- KLuO2 (P6_3/mmc, hexagonal), sheared by +6.75% between the [1-100] and [11-20] axes: MACE-MPA-0 (machine-learned potential) energy relative to the unstrained cell 15.20 meV/atom, shear stress 4.693 GPa
- LiAg2BiCl6 (R3, rhombohedral): DFT-LDA (remark: doubtful: it includes the strain energy of another functional's geometry) formation energy -1.04 eV per atom
- ScGeSbSe4 (R3m, rhombohedral): DFT-LDA density of states within about 0.2 eV of the Fermi level 0.089 states/eV per atom
- Al4N3As (Pmm2, orthorhombic): r2SCAN meta-GGA density 3.694 g/cm³, mean distance to the nearest neighbour 1.973 Å, lattice constant a 3.233 Å, lattice constant b 6.831 Å, lattice constant c 4.578 Å, mean distance from the Al site to its first shell of neighbours 1.933 Å
- Sc4SnC2Se (P-6m2, hexagonal): GGA-PBEsol bulk modulus 108 GPa
- CaLiZrIn (F-43m, cubic): SevenNet-l3i5 (machine-learned potential) shear modulus (Hill average) 18.28 GPa, Young's modulus (Hill average) 48.40 GPa, elastic constant C11 56.58 GPa, elastic constant C12 40.52 GPa, elastic constant C44 31.38 GPa, Poisson's ratio (Hill average) 0.324
- K2NaInI4 (P2/m): r2SCAN meta-GGA lattice constant a 8.461 Å, lattice constant b 4.888 Å, lattice constant c 8.547 Å, density 3.601 g/cm³, mean distance to the nearest neighbour 3.406 Å, β of the conventional cell 109.3 °
- ZnN6 (P21/c), +1.5% uniaxial strain along [010]: rVV10 lowest optical phonon at the zone centre (negative if imaginary) 29.37 cm⁻¹